Simulation summary

A Ge dopant on a S site (Ge_S) in 1T-HfS2 (12.5% Ge doping) was studied in BEEF-vdW, where its calculated largest energy gap near the Fermi level equals 0.567 eV and its calculated HOMO-LUMO energy gap ΔEHL equals 0.000 eV. When undoped HfS2 (P-3m1) is measured, the band gap is 1.9 eV. CsZn2BO3Cl2 (R32) was studied in PBEsol, where its average volume per atom equals 22.6 Å3/atom.